DFT results

- LaTiGe in P4/nmm, (100) surface, 4.1 Å film: DFT (PBEsol) average nearest-neighbor distance 2.734 Å, distance between the top and bottom atomic planes of the slab 2.457 Å, shortest interatomic contact 2.627 Å
- LiMgH3 in R-3: HSE06 hybrid DFT volume per atom 9.5 A^3/atom
- Ta6WC7 in P-1, neutral B interstitial, 42-atom cell: r2SCAN meta-GGA density of states N(E) averaged over approximately E_F ± 0.4 eV 0.308 states/eV per atom
- NbGe2 in P6422: HSE12 density of states N(E) averaged over approximately E_F ± 0.2 eV 0.311 states/eV per atom